Calculated properties

r2SCAN ΔSCF on r2SCAN+rVV10 geometries gives a surface Al atom (bonded to 3 O, and to Ru of the adsorbate; 0.5 Å below the adsorbate-free surface's top heavy atom) beside intact adsorbed RuCp2 on bare a-Al2O3 surface (θ = 0.90 nm⁻²) (remark: its lab check passed, but had no case like this; one small patch, and a learned potential made the glass; its calibration, in a metal, may not carry over; a bond of the surface opens) a BE(Al 2p3/2) relative to E_vac of the surface prior to adsorption (single-line experimental calibration) of 80.21 eV.